{"formula": "Y2La2Ge2O", "sg": "I4/mmm", "case": "(100) surface plane, 4.5 Å thin film", "xc": "HSE", "DOS within ~0.2 eV of EF [states/eV per atom]": 0.637}
{"formula": "SrAs", "sg": "P-6m2", "case": "neutral vacant Sr site (Va_Sr) (site 1 of 2), supercell size: 32 atoms, chemical potential limit: As-rich", "xc": "PET-MAD-S 1.6 (machine-learned potential)", "formation energy E_f [eV]": 1.68}
{"formula": "NiCoGe", "case": "thin film exposing the (10-10) face, thickness t ≈ 11 Å (ordered-cell indices), Ru substitution at the outermost Co sites", "xc": "r²SCAN", "remark": "doubtful", "WF [eV]": 4.84}
{"formula": "Cu4Co3", "sg": "R3m", "xc": "r2SCAN+rVV10", "DOS within ~0.2 eV of EF [states/eV per atom]": 0.498, "spin polarization near the Fermi level [%]": -45.76, "maximum site-projected spin moment [μ_B]": 1.924}
{"formula": "Ag2GeTe3", "sg": "Cmc2_1", "case": "(010) surface plane, 3.8 Å thin film", "xc": "PBEsol+D3(BJ)", "electron affinity (EA) [eV]": 3.87}
{"formula": "CuCoLa2O6", "sg": "R-3", "case": "neutral O interstitial (O_i), 40-atom supercell", "xc": "GGA-PBEsol", "DOS within ~0.4 eV of EF [states/eV per atom]": 0.532, "spin polarization near the Fermi level [%]": -63.95, "net spin magnetisation per cell [μ_B]": 7.618, "maximum site-projected spin moment [μ_B]": 0.926}
{"formula": "Zr3NbO", "sg": "R-3m", "case": "N substituting for O, 1 in 7", "xc": "r²SCAN", "cell length a [Å]": 6.348, "unit-cell parameter c [Å]": 7.774, "average nearest-neighbor distance at the 6-coordinate dopant site [Å]": 2.224, "atomic volume change ΔΩ/Ω0 [%]": 0.111}
{"formula": "AlB2P3", "sg": "P3m1", "xc": "HSE", "theoretical width of the largest electronic gap close to EF [eV]": 0.715, "theoretical HOMO-LUMO gap [eV]": 0.715}
{"formula": "Ba4PoI4", "sg": "C2/m", "xc": "GGA-PBEsol", "DOS within ~0.2 eV of EF [states/eV per atom]": 0.432}
{"formula": "Ni3Ta2Ge", "sg": "P6_3/mmc", "case": "(10-10) surface plane, 8.4 Å thin film", "xc": "GGA-PBEsol", "DOS within ~0.2 eV of EF [states/eV per atom]": 1.437}
{"formula": "ordered In0.5Ga0.5P", "sg": "P1", "xc": "GGA-PBEsol", "theoretical width of the largest electronic gap close to EF [eV]": 0.984, "theoretical HOMO-LUMO gap [eV]": 0.984, "experimental value": "In0.5Ga0.5P (alloy): band gap = 1.99 eV (13 K, direct)"}
{"formula": "GaZn3YLa3", "sg": "R3m", "xc": "r²SCAN", "transverse wave speed cT in a polycrystalline solid [km s⁻¹]": 2.116, "Debye characteristic temperature from elastic data [K]": 238.1}
{"formula": "ZrTa8Nb2", "case": "(001) film, about 7 Å thick (on the ordered crystal's own axes)", "xc": "r²SCAN", "DOS within ~0.2 eV of EF [states/eV per atom]": 1.030}
{"formula": "CaZrNi2Sb2", "sg": "R3m", "case": "(11-20) surface, 4.3 Å film", "xc": "HSE", "theoretical bandgap energy [eV]": 1.03}
{"formula": "Hg3SnS4", "sg": "I-42m", "xc": "r²SCAN", "ΔHf [eV atom⁻¹]": -0.19}
{"formula": "cobalt ditelluride (CoTe2)", "sg": "C2/m", "case": "(100) surface plane, 9.6 Å thin film", "xc": "LDA", "surface formation energy [J/m²]": 0.65}
{"formula": "Y3Cu", "sg": "P4/mmm", "case": "Au substituting for Cu, 25% Au", "xc": "GGA-PBEsol", "DOS within ~0.4 eV of EF [states/eV per atom]": 1.323}
{"formula": "NiRh4", "sg": "I4/mmm", "case": "(001) surface plane, 18.2 Å thin film", "xc": "HSE", "remark": "doubtful: it includes the strain energy of another functional's geometry", "surface formation energy [J/m²]": 2.76}
{"formula": "Sn2AgNi3Sb", "sg": "Cm", "case": "(010) surface plane, 8.2 Å thin film", "xc": "HSE", "WF [eV]": 4.64}
{"formula": "Cd2Sn4Zn2O7N", "sg": "Cm", "case": "middle pair", "xc": "r2SCAN+D3(BJ)", "remark": "doubtful: the reference from which the result counts may be unsound", "defect–defect interaction energy (negative if attractive) [eV]": -0.784}
{"formula": "CoTcCl6", "sg": "P-31m", "case": "neutral H interstitial, 24-atom cell", "xc": "TPSSh", "maximum site-projected spin moment [μ_B]": 2.533}
{"formula": "NiSeS", "case": "N substituting for S in a sheet, 25% N", "xc": "SCAN+rVV10", "DOS within ~0.4 eV of EF [states/eV per atom]": 0.550}
{"formula": "germanium diiodide (GeI2)", "sg": "P6_3mc", "case": "2D sheet, thickness 1 layer", "xc": "r2SCAN+rVV10", "electron affinity (EA) [eV]": 3.60}
{"formula": "Ag2SnBiTe4", "sg": "P2/m", "case": "neutral Ag-on-Sn antisite, 32-atom cell", "xc": "HSE", "DOS within ~0.4 eV of EF [states/eV per atom]": 0.292}